First-principles data

According to r2SCAN+rVV10, antipolar Pbca-Hf0.75Zr0.25O2 with 3.12% of the host cations replaced by titanium (fully relaxed Hf23Zr8TiO64 supercell, one special quasi-random structure) has a Bader charge of Ti (average) of 2.36 e, a Bader charge of Hf (average) of 2.73 e, a Bader charge of Zr (average) of 2.69 e and a Bader charge of O (average) of -1.35 e.